Relaxed structures from a DFT study of a Si vacancy near the interface of pseudomorphic Ge on Si(001)

They can include metastable forms and reference structures, such as a clean host or a free molecule. Learned potentials proposed many of the starting structures, and made any amorphous part.

A periodic cell (Ge120Si119), relaxed in r2SCAN:
239
Lattice="12.174 0 0 0 12.174 0 0 0 33.8162" pbc="T T T"
Ge 7.912 0.605 0.695
Ge 11.567 1.825 0.697
Ge 3.057 3.036 0.684
Ge 6.698 4.256 0.69
Ge 10.349 5.479 0.687
Ge 1.824 6.694 0.688
Ge 5.474 7.917 0.69
Ge 9.116 9.138 0.684
Ge 0.605 10.349 0.697
Ge 4.261 11.568 0.695
Ge -0.001 0 2.166
Ge 3.654 1.218 2.165
Ge 7.305 2.433 2.162
Ge 10.958 3.655 2.159
Ge 2.442 4.867 2.151
Ge 6.086 6.087 2.154
Ge 9.73 7.307 2.15
Ge 1.214 8.519 2.159
Ge 4.866 9.74 2.162
Ge 8.518 10.956 2.165
Ge 1.826 0.61 3.625
Ge 5.48 1.827 3.625
Ge 9.133 3.044 3.621
Ge 0.614 4.261 3.616
Ge 4.261 5.479 3.619
Ge 7.911 6.694 3.618
Ge 11.558 7.913 3.616
Ge 3.04 9.13 3.622
Ge 6.692 10.347 3.625
Ge 10.346 11.565 3.625
Ge 6.086 0 5.089
Ge 9.739 1.218 5.088
Ge 1.217 2.437 5.087
Ge 4.869 3.655 5.087
Ge 8.521 4.87 5.085
Ge -0.001 6.087 5.08
Ge 3.651 7.304 5.085
Ge 7.303 8.519 5.087
Ge 10.954 9.737 5.087
Ge 2.433 10.956 5.088
Ge 6.696 4.262 6.55
Ge 10.349 5.478 6.547
Ge 1.823 6.697 6.547
Ge 5.477 7.912 6.55
Ge 7.913 0.609 6.551
Ge 11.565 1.827 6.55
Ge 3.043 3.046 6.55
Ge 9.129 9.129 6.551
Ge 0.607 10.347 6.55
Ge 4.26 11.566 6.552
Ge -0.001 0 8.015
Ge 3.651 1.219 8.015
Ge 7.304 2.436 8.015
Ge 10.956 3.654 8.015
Ge 2.433 4.872 8.015
Ge 6.086 6.087 8.015
Ge 9.74 7.303 8.015
Ge 1.216 8.521 8.015
Ge 4.869 9.739 8.015
Ge 8.521 10.956 8.015
Ge 1.825 0.61 9.478
Ge 5.478 1.828 9.479
Ge 9.13 3.046 9.478
Ge 0.607 4.263 9.48
Ge 4.26 5.48 9.479
Ge 7.913 6.696 9.478
Ge 11.566 7.912 9.48
Ge 3.043 9.13 9.478
Ge 6.695 10.347 9.479
Ge 10.347 11.566 9.478
Ge 6.086 0.001 10.942
Ge 9.739 1.219 10.941
Ge 1.219 2.437 10.943
Ge 4.87 3.655 10.945
Ge 8.521 4.871 10.945
Ge -0.001 6.088 10.949
Ge 3.651 7.305 10.945
Ge 7.303 8.521 10.944
Ge 10.954 9.738 10.942
Ge 2.434 10.956 10.942
Ge 7.913 0.612 12.404
Ge 11.566 1.829 12.404
Ge 3.045 3.045 12.407
Ge 6.696 4.264 12.41
Ge 10.344 5.483 12.412
Ge 1.829 6.693 12.412
Ge 5.477 7.913 12.41
Ge 9.128 9.131 12.407
Ge 0.607 10.347 12.403
Ge 4.26 11.565 12.404
Ge -0.001 0.001 13.865
Ge 3.654 1.217 13.868
Ge 7.306 2.436 13.872
Ge 10.96 3.655 13.871
Ge 2.443 4.868 13.881
Ge 6.086 6.088 13.88
Ge 9.729 7.308 13.88
Ge 1.213 8.521 13.871
Ge 4.867 9.741 13.872
Ge 8.519 10.959 13.868
Ge 1.826 0.608 15.325
Ge 5.48 1.822 15.332
Ge 9.134 3.046 15.331
Ge 0.611 4.263 15.335
Ge 11.561 7.914 15.335
Ge 3.039 9.131 15.33
Ge 6.693 10.354 15.332
Ge 10.347 11.568 15.325
Ge 4.27 5.47 15.351
Ge 7.902 6.706 15.35
Ge 6.086 0.001 16.807
Ge 9.743 1.218 16.796
Ge 1.22 2.432 16.797
Ge 4.886 3.634 16.818
Ge 8.525 4.871 16.802
Ge -0.001 6.088 16.805
Ge 3.647 7.307 16.801
Ge 7.286 8.541 16.819
Ge 10.952 9.745 16.797
Ge 2.429 10.958 16.796
Si 7.922 0.608 18.206
Si 11.569 1.82 18.204
Si 3.043 3.033 18.211
Si 6.722 4.241 18.225
Si 10.349 5.475 18.213
Si 1.823 6.703 18.212
Si 5.449 7.936 18.226
Si 9.129 9.143 18.211
Si 0.603 10.356 18.204
Si 4.251 11.568 18.207
Si 6.086 6.088 19.538
Si -0.001 0.001 19.575
Si 3.646 1.208 19.578
Si 7.359 2.414 19.604
Si 10.964 3.641 19.568
Si 2.436 4.867 19.558
Si 9.736 7.311 19.559
Si 1.208 8.536 19.569
Si 4.812 9.762 19.605
Si 8.525 10.968 19.578
Si 5.491 1.826 20.914
Si 0.61 4.26 20.922
Si 4.262 5.501 20.899
Si 7.91 6.676 20.899
Si 11.563 7.919 20.924
Si 6.68 10.35 20.914
Si 1.813 0.611 20.957
Si 9.212 2.986 21.002
Si 2.958 9.191 21.004
Si 10.359 11.565 20.957
Si 4.904 3.682 22.245
Si 7.267 8.494 22.245
Si 6.086 0.001 22.278
Si 1.24 2.454 22.304
Si 8.545 4.855 22.267
Si 12.173 6.089 22.262
Si 3.627 7.321 22.267
Si 10.931 9.725 22.307
Si 9.902 1.168 22.439
Si 2.267 11.01 22.443
Si 7.944 0.586 23.634
Si 3.089 3.095 23.595
Si 6.718 4.261 23.619
Si 10.364 5.463 23.617
Si 1.807 6.713 23.618
Si 5.454 7.914 23.619
Si 9.081 9.08 23.595
Si 4.228 11.59 23.634
Si 11.829 1.733 23.89
Si 0.339 10.445 23.899
Si 3.636 1.268 24.96
Si 7.318 2.425 24.968
Si 11.003 3.647 24.983
Si 2.435 4.895 24.976
Si 6.086 6.088 24.969
Si 9.737 7.281 24.976
Si 1.169 8.529 24.987
Si 4.854 9.75 24.968
Si 8.537 10.908 24.96
Si 10.567 11.402 26.049
Si 1.612 0.766 26.054
Si 5.477 1.841 26.323
Si 9.166 3.01 26.311
Si 4.258 5.502 26.329
Si 7.915 6.672 26.329
Si 3.008 9.163 26.313
Si 6.696 10.333 26.323
Si 0.616 4.304 26.352
Si 11.557 7.868 26.354
Si 9.872 1.102 27.504
Si 2.305 11.071 27.508
Si 1.22 2.451 27.645
Si 10.953 9.722 27.647
Si 6.087 0 27.657
Si 4.876 3.667 27.679
Si 8.537 4.838 27.677
Si -0.001 6.086 27.722
Si 3.637 7.335 27.678
Si 7.297 8.506 27.68
Si 7.99 0.573 28.934
Si 4.186 11.6 28.937
Si 11.571 1.807 28.988
Si 3.048 3.045 29.02
Si 6.707 4.256 29.035
Si 5.466 7.917 29.035
Si 9.124 9.127 29.021
Si 0.602 10.367 28.988
Si 10.342 5.463 29.051
Si 1.83 6.71 29.051
Si 7.349 2.401 30.337
Si 4.825 9.772 30.338
Si 0 0 30.374
Si 3.648 1.216 30.37
Si 10.954 3.622 30.378
Si 2.434 4.867 30.388
Si 6.087 6.086 30.391
Si 9.739 7.305 30.389
Si 1.219 8.55 30.378
Si 8.525 10.958 30.37
Si 1.825 0.607 31.742
Si 5.504 1.807 31.71
Si 9.132 3.031 31.744
Si 0.606 4.249 31.741
Si 11.567 7.924 31.741
Si 3.041 9.142 31.745
Si 6.67 10.367 31.711
Si 10.349 11.566 31.742
Si 4.263 5.471 31.75
Si 7.91 6.702 31.751
Si 6.086 0 33.099
Si 9.74 1.212 33.108
Si 1.221 2.431 33.105
Si 4.887 3.635 33.085
Si 8.522 4.866 33.098
Si -0.001 6.087 33.091
Si 3.65 7.307 33.098
Si 7.286 8.538 33.085
Si 10.952 9.743 33.105
Si 2.433 10.961 33.108

A periodic cell (Ge120Si119), relaxed in r2SCAN:
239
Lattice="12.174 0 0 0 12.174 0 0 0 33.8162" pbc="T T T"
Ge 7.913 0.606 0.715
Ge 11.564 1.823 0.71
Ge 3.045 3.041 0.711
Ge 6.696 4.256 0.72
Ge 10.346 5.472 0.711
Ge 1.827 6.69 0.71
Ge 5.478 7.906 0.715
Ge 9.132 9.123 0.716
Ge 0.609 10.343 0.71
Ge 4.259 11.564 0.716
Ge 3.65 1.215 2.178
Ge 7.304 2.429 2.181
Ge 10.956 3.647 2.176
Ge 2.435 4.866 2.176
Ge 6.088 6.084 2.181
Ge 9.742 7.297 2.178
Ge 1.219 8.517 2.174
Ge 4.87 9.735 2.176
Ge 8.522 10.951 2.176
Ge -0.001 12.169 2.174
Ge 1.824 0.605 3.632
Ge 5.477 1.821 3.635
Ge 9.132 3.039 3.635
Ge 0.609 4.256 3.632
Ge 4.26 5.474 3.635
Ge 7.915 6.691 3.635
Ge 11.568 7.908 3.632
Ge 3.043 9.127 3.632
Ge 6.696 10.343 3.632
Ge 10.348 11.56 3.632
Ge 9.74 1.212 5.093
Ge 1.216 2.43 5.093
Ge 4.869 3.648 5.094
Ge 8.523 4.865 5.094
Ge 0.001 6.082 5.093
Ge 3.652 7.301 5.093
Ge 7.305 8.518 5.093
Ge 10.958 9.734 5.092
Ge 2.434 10.953 5.092
Ge 6.086 12.168 5.093
Ge 7.914 0.603 6.551
Ge 11.566 1.821 6.552
Ge 3.043 3.039 6.552
Ge 6.696 4.256 6.551
Ge 10.349 5.474 6.552
Ge 1.826 6.692 6.552
Ge 5.478 7.91 6.551
Ge 9.132 9.126 6.551
Ge 0.609 10.343 6.552
Ge 4.26 11.56 6.551
Ge 3.651 1.212 8.011
Ge 7.305 2.43 8.011
Ge 10.957 3.647 8.011
Ge 2.434 4.865 8.011
Ge 6.087 6.083 8.01
Ge 9.74 7.3 8.011
Ge 1.218 8.518 8.013
Ge 4.869 9.735 8.012
Ge 8.522 10.951 8.012
Ge 0 12.169 8.013
Ge 1.826 0.604 9.471
Ge 5.479 1.821 9.469
Ge 9.131 3.038 9.469
Ge 0.609 4.256 9.471
Ge 4.26 5.475 9.469
Ge 7.913 6.692 9.468
Ge 11.566 7.908 9.471
Ge 3.044 9.128 9.471
Ge 6.696 10.343 9.47
Ge 10.347 11.559 9.471
Ge 9.738 1.212 10.93
Ge 1.218 2.431 10.931
Ge 4.869 3.648 10.926
Ge 8.522 4.865 10.926
Ge 0 6.082 10.931
Ge 3.653 7.301 10.93
Ge 7.304 8.517 10.93
Ge 10.957 9.733 10.933
Ge 2.434 10.953 10.933
Ge 6.087 12.17 10.93
Ge 7.912 0.604 12.39
Ge 11.563 1.821 12.388
Ge 3.045 3.039 12.387
Ge 6.696 4.256 12.382
Ge 10.346 5.474 12.387
Ge 1.828 6.692 12.388
Ge 5.48 7.908 12.39
Ge 9.13 9.124 12.389
Ge 0.609 10.344 12.392
Ge 4.262 11.563 12.39
Ge 7.301 2.435 13.847
Ge 10.952 3.647 13.846
Ge 2.439 4.866 13.846
Ge 6.09 6.078 13.846
Ge 4.869 9.735 13.848
Ge 8.522 10.952 13.848
Ge 3.657 1.216 13.851
Ge 9.735 7.297 13.851
Ge 1.217 8.515 13.85
Ge 0.001 12.172 13.851
Ge 1.83 0.606 15.305
Ge 5.48 1.827 15.311
Ge 9.121 3.049 15.305
Ge 0.609 4.257 15.293
Ge 4.271 5.464 15.305
Ge 7.912 6.686 15.311
Ge 11.562 7.908 15.305
Ge 3.046 9.12 15.306
Ge 6.696 10.343 15.306
Ge 10.345 11.567 15.306
Ge 9.731 1.226 16.763
Ge 1.224 2.441 16.76
Ge 4.874 3.646 16.786
Ge 8.518 4.868 16.787
Ge 12.168 6.073 16.76
Ge 3.661 7.287 16.764
Ge 7.295 8.515 16.769
Ge 10.953 9.738 16.764
Ge 2.439 10.95 16.764
Ge 6.098 12.172 16.769
Si 11.56 1.854 18.149
Si 1.832 6.66 18.149
Si 7.918 0.609 18.183
Si 3.041 3.034 18.182
Si 6.696 4.257 18.204
Si 10.351 5.48 18.183
Si 5.474 7.904 18.183
Si 9.124 9.129 18.168
Si 0.609 10.344 18.163
Si 4.269 11.558 18.168
Si 12.162 0.027 19.479
Si 3.65 1.198 19.528
Si 10.96 3.658 19.545
Si 2.433 4.855 19.546
Si 9.742 7.317 19.53
Si 1.231 8.487 19.479
Si 4.868 9.74 19.532
Si 8.524 10.947 19.532
Si 7.307 2.421 19.558
Si 6.085 6.093 19.559
Si 1.8 0.584 20.868
Si 5.458 1.813 20.906
Si 9.146 3.02 20.916
Si 0.609 4.256 20.924
Si 4.245 5.493 20.917
Si 7.934 6.7 20.907
Si 11.594 7.93 20.87
Si 3.013 9.141 20.868
Si 6.696 10.343 20.9
Si 10.381 11.547 20.868
Si 11.294 9.841 22.212
Si 2.097 10.848 22.21
Si 9.737 1.16 22.261
Si 1.195 2.391 22.26
Si 4.852 3.653 22.261
Si 8.54 4.86 22.261
Si 0.023 6.122 22.261
Si 3.655 7.354 22.262
Si 7.413 8.556 22.264
Si 5.979 12.131 22.263
Si 7.867 0.56 23.602
Si 11.62 1.584 23.644
Si 2.999 3.092 23.616
Si 6.696 4.256 23.61
Si 10.392 5.421 23.616
Si 1.771 6.929 23.645
Si 5.525 7.953 23.603
Si 9.352 9.171 23.571
Si 4.039 11.515 23.57
Si 3.602 1.22 24.956
Si 7.301 2.411 24.957
Si 10.999 3.528 24.952
Si 2.392 4.985 24.952
Si 6.09 6.101 24.957
Si 9.789 7.292 24.957
Si 1.096 8.883 25.015
Si 4.83 9.761 24.957
Si 8.56 10.925 24.957
Si 0.118 11.803 25.012
Si 5.461 1.807 26.303
Si 9.141 3.016 26.311
Si 0.609 4.256 26.315
Si 4.25 5.496 26.311
Si 7.93 6.705 26.303
Si 3.021 9.159 26.349
Si 6.695 10.343 26.296
Si 10.369 11.525 26.349
Si 1.82 0.569 26.35
Si 11.572 7.941 26.353
Si 9.757 1.206 27.685
Si 1.213 2.428 27.682
Si 4.859 3.648 27.658
Si 8.532 4.864 27.658
Si 0.003 6.082 27.684
Si 3.635 7.306 27.686
Si 7.294 8.519 27.673
Si 10.922 9.72 27.744
Si 2.468 10.965 27.743
Si 6.097 12.167 27.672
Si 7.921 0.601 29.038
Si 3.047 3.033 29.037
Si 6.695 4.256 29.015
Si 10.343 5.478 29.038
Si 5.47 7.911 29.038
Si 11.569 1.826 29.051
Si 1.823 6.685 29.051
Si 9.095 9.119 29.076
Si 0.608 10.343 29.061
Si 4.295 11.567 29.076
Si 0.002 -0.001 30.415
Si 3.664 1.222 30.415
Si 7.306 2.436 30.391
Si 10.955 3.654 30.405
Si 2.436 4.857 30.405
Si 6.085 6.076 30.391
Si 9.726 7.29 30.415
Si 1.215 8.513 30.415
Si 4.881 9.729 30.42
Si 8.51 10.957 30.421
Si 1.832 0.607 31.77
Si 5.489 1.83 31.771
Si 9.127 3.042 31.763
Si 0.609 4.256 31.767
Si 4.264 5.47 31.762
Si 7.902 6.682 31.771
Si 11.559 7.905 31.77
Si 3.045 9.123 31.771
Si 6.695 10.343 31.788
Si 10.346 11.563 31.771
Si 6.085 0.001 33.131
Si 9.736 1.216 33.123
Si 1.218 2.431 33.125
Si 4.874 3.652 33.128
Si 8.517 4.86 33.128
Si -0.001 6.081 33.125
Si 3.655 7.296 33.123
Si 7.306 8.512 33.131
Si 10.954 9.734 33.125
Si 2.437 10.952 33.125

A periodic cell (Ge120Si119), relaxed in r2SCAN:
239
Lattice="12.174 0 0 0 12.174 0 0 0 33.8162" pbc="T T T"
Ge 7.9 0.632 0.691
Ge 11.551 1.851 0.696
Ge 3.027 3.066 0.698
Ge 6.686 4.292 0.682
Ge 10.334 5.508 0.687
Ge 1.807 6.722 0.691
Ge 5.456 7.935 0.686
Ge 9.106 9.158 0.682
Ge 0.592 10.37 0.696
Ge 4.244 11.586 0.693
Ge 12.16 0.024 2.163
Ge 3.639 1.238 2.163
Ge 7.293 2.463 2.153
Ge 10.943 3.68 2.157
Ge 2.419 4.895 2.16
Ge 6.07 6.11 2.155
Ge 9.72 7.332 2.153
Ge 1.202 8.544 2.163
Ge 4.854 9.759 2.159
Ge 8.508 10.98 2.159
Ge 1.816 0.624 3.623
Ge 5.472 1.844 3.617
Ge 9.122 3.061 3.618
Ge 0.599 4.278 3.621
Ge 4.251 5.493 3.619
Ge 7.902 6.712 3.617
Ge 11.55 7.93 3.619
Ge 3.032 9.145 3.622
Ge 6.684 10.362 3.618
Ge 10.336 11.58 3.621
Ge 6.079 0.016 5.084
Ge 9.731 1.234 5.085
Ge 1.21 2.451 5.087
Ge 4.862 3.667 5.085
Ge 8.513 4.886 5.084
Ge 12.164 6.104 5.085
Ge 3.644 7.318 5.085
Ge 7.295 8.537 5.084
Ge 10.947 9.754 5.087
Ge 2.426 10.971 5.088
Ge 7.908 0.615 6.547
Ge 11.561 1.832 6.548
Ge 3.041 3.049 6.548
Ge 6.692 4.267 6.548
Ge 10.344 5.485 6.548
Ge 1.822 6.702 6.548
Ge 5.475 7.919 6.548
Ge 9.125 9.136 6.549
Ge 0.604 10.353 6.549
Ge 4.257 11.572 6.548
Ge 12.171 0.005 8.015
Ge 3.65 1.223 8.017
Ge 7.302 2.44 8.015
Ge 10.956 3.659 8.014
Ge 2.435 4.876 8.014
Ge 6.086 6.093 8.014
Ge 9.738 7.31 8.015
Ge 1.216 8.527 8.015
Ge 4.867 9.745 8.014
Ge 8.518 10.962 8.015
Ge 1.827 0.603 9.478
Ge 5.479 1.822 9.479
Ge 9.133 3.041 9.475
Ge 0.613 4.257 9.476
Ge 4.266 5.475 9.478
Ge 7.917 6.693 9.478
Ge 11.571 7.908 9.479
Ge 3.047 9.126 9.48
Ge 6.696 10.345 9.478
Ge 10.349 11.56 9.477
Ge 9.742 1.214 10.942
Ge 1.223 2.432 10.943
Ge 4.876 3.65 10.947
Ge 8.529 4.868 10.943
Ge 0.011 6.083 10.945
Ge 3.66 7.3 10.947
Ge 7.309 8.518 10.945
Ge 10.961 9.733 10.943
Ge 2.437 10.95 10.946
Ge 6.086 12.168 10.948
Ge 7.919 0.597 12.403
Ge 11.572 1.812 12.402
Ge 3.052 3.03 12.406
Ge 6.707 4.251 12.407
Ge 10.36 5.466 12.404
Ge 1.842 6.678 12.413
Ge 5.492 7.899 12.412
Ge 9.141 9.115 12.407
Ge 0.617 10.329 12.409
Ge 4.266 11.547 12.414
Ge 3.659 1.204 13.873
Ge 7.315 2.424 13.872
Ge 10.97 3.64 13.868
Ge 2.456 4.853 13.881
Ge 6.107 6.077 13.881
Ge 9.755 7.289 13.874
Ge 1.227 8.502 13.878
Ge 4.873 9.718 13.882
Ge 8.531 10.944 13.866
Ge 0.007 12.159 13.867
Ge 1.836 0.583 15.33
Ge 5.491 1.809 15.331
Ge 9.148 3.024 15.328
Ge 0.623 4.237 15.33
Ge 4.289 5.452 15.344
Ge 7.94 6.671 15.344
Ge 11.581 7.883 15.342
Ge 3.054 9.091 15.349
Ge 6.714 10.327 15.329
Ge 10.36 11.544 15.328
Ge 9.759 1.199 16.794
Ge 1.23 2.411 16.797
Ge 4.906 3.629 16.818
Ge 8.553 4.843 16.813
Ge 0.015 6.053 16.812
Ge 3.658 7.259 16.825
Ge 7.324 8.506 16.799
Ge 10.971 9.719 16.795
Ge 2.443 10.93 16.799
Ge 6.103 12.156 16.79
Si 7.936 0.588 18.199
Si 11.585 1.795 18.209
Si 3.061 3.022 18.197
Si 6.745 4.219 18.234
Si 10.376 5.431 18.233
Si 1.831 6.627 18.242
Si 5.503 7.883 18.202
Si 9.156 9.108 18.21
Si 0.622 10.316 18.208
Si 4.282 11.541 18.191
Si 3.674 1.199 19.534
Si 4.886 9.716 19.547
Si 7.375 2.389 19.606
Si 10.988 3.6 19.604
Si 2.414 4.784 19.621
Si 6.11 6.059 19.561
Si 9.759 7.277 19.564
Si 1.226 8.482 19.562
Si 8.54 10.945 19.557
Si 0.024 12.147 19.566
Si 1.866 0.6 20.907
Si 5.498 1.811 20.9
Si 4.27 5.455 20.907
Si 7.94 6.656 20.927
Si 11.586 7.858 20.935
Si 3.061 9.103 20.903
Si 6.716 10.326 20.909
Si 10.372 11.541 20.935
Si 9.226 2.942 21.024
Si 0.611 4.095 21.047
Si 2.44 10.938 22.239
Si 6.095 12.162 22.25
Si 4.881 3.64 22.256
Si 8.56 4.82 22.286
Si 0.009 6.015 22.289
Si 3.658 7.289 22.262
Si 7.327 8.5 22.269
Si 10.991 9.72 22.272
Si 9.89 1.115 22.453
Si 1.137 2.2 22.478
Si 7.922 0.581 23.62
Si 3.035 3.056 23.592
Si 6.702 4.246 23.618
Si 1.803 6.762 23.617
Si 5.481 7.917 23.614
Si 9.159 9.103 23.625
Si 0.557 10.615 23.603
Si 4.259 11.582 23.604
Si 10.397 5.321 23.669
Si 11.877 0.9 24.314
Si 1.168 8.678 24.913
Si 3.639 1.25 24.958
Si 7.303 2.422 24.975
Si 11.007 3.38 24.98
Si 2.406 4.9 24.957
Si 6.083 6.087 24.966
Si 9.762 7.239 24.963
Si 4.861 9.759 24.96
Si 8.527 10.948 24.985
Si 1.671 0.72 26.129
Si 10.423 11.798 26.109
Si 5.464 1.843 26.329
Si 9.117 3.064 26.343
Si 0.572 4.283 26.309
Si 4.236 5.505 26.311
Si 7.906 6.715 26.319
Si 11.556 7.986 26.291
Si 3.005 9.184 26.295
Si 6.684 10.365 26.323
Si 10.954 9.903 27.537
Si 1.192 2.466 27.65
Si 12.153 6.145 27.647
Si 2.336 11.063 27.556
Si 6.063 0.02 27.679
Si 9.694 1.229 27.674
Si 4.846 3.679 27.673
Si 8.501 4.901 27.679
Si 3.625 7.349 27.655
Si 7.294 8.549 27.673
Si 7.885 0.632 29.046
Si 11.537 1.859 29.014
Si 3.022 3.063 29.025
Si 6.673 4.291 29.035
Si 10.336 5.524 29.018
Si 1.806 6.729 29.017
Si 5.455 7.947 29.02
Si 9.149 9.221 28.959
Si 0.577 10.404 28.977
Si 4.187 11.617 28.973
Si 9.732 7.378 30.344
Si 12.151 0.037 30.374
Si 3.627 1.244 30.385
Si 7.279 2.465 30.394
Si 10.94 3.69 30.378
Si 2.409 4.9 30.377
Si 6.06 6.123 30.385
Si 1.189 8.574 30.353
Si 4.818 9.787 30.351
Si 8.501 10.983 30.387
Si 1.802 0.636 31.747
Si 9.116 3.079 31.744
Si 0.59 4.291 31.747
Si 4.238 5.505 31.746
Si 7.904 6.748 31.72
Si 11.549 7.955 31.73
Si 3.013 9.165 31.732
Si 6.657 10.38 31.727
Si 10.331 11.597 31.745
Si 5.456 1.852 31.753
Si 6.068 0.025 33.103
Si 9.723 1.25 33.103
Si 1.2 2.464 33.105
Si 4.847 3.68 33.105
Si 8.508 4.915 33.087
Si 12.155 6.125 33.093
Si 3.624 7.337 33.094
Si 7.273 8.556 33.09
Si 10.939 9.771 33.102
Si 2.414 10.984 33.104
